First-principles data

## Li3AcAsP in C2/m
DFT (PBEsol) results
hole eff. mass (directional harmonic avg.): 0.370 m_0
G_Hill: 40.78 GPa
Hill-averaged Young's modulus: 97.63 GPa
highest Γ-point phonon frequency of the simulation cell: 426.9 cm^-1
mixing enthalpy with respect to P-3m1 Li3AcP2 and P-3m1 Li3AcAs2: 2.181 meV/atom
Voigt-Reuss-Hill Poisson ratio ν_VRH: 0.197

## In2SnO5 in Cmcm, orthorhombic
DFT (PBEsol) results
hole eff. mass (directional harmonic avg.): 1.130 m_0
G_Hill: 50.51 GPa
Hill-averaged Young's modulus: 136.3 GPa
Voigt-Reuss-Hill Poisson ratio ν_VRH: 0.349
longitudinal wave speed cL in a polycrystal: 5.896 km/s